Compound	Symmetry	Case	Method	Volume [Å³ per atom]
Ni7Ta	P-6m2, #187	-	MACE-MPA-0 (machine-learned potential)	11.7
Ag4Pd3Sr2	Fmmm, #69	-	hybrid DFT (HSE06)	20.8
ZnMg5Se3Te3	P3m1, #156	(11-20) biaxial strain, ε = +1.5%	hybrid DFT (HSE06)	29.6
NbTaBa4Li6N8	C2, #5	-	DFT (r2SCAN)	15.4